Computed values

Within DFT (PBE), the (111) surface of CuAl3 (space group Pm-3m) (9.0 Å film) is found to have an electron work function of 4.03 eV. a (001)-oriented NiFe₄ surface (space group I4/mmm, no. 139) (21.3 Å slab) was studied in DFT (PBEsol), where its electron work function equals 3.98 eV. Within DFT-LDA, a (0001) film of Mg3Sn (about 10 Å thick, with Ag for the outermost Mg) is found to have an electron work function of 4.70 eV. a (112̄0)-oriented CuAl surface (space group P6̄m2, no. 187) (4.1 Å slab) was studied in DFT (r2SCAN), where its electron work function equals 4.45 eV.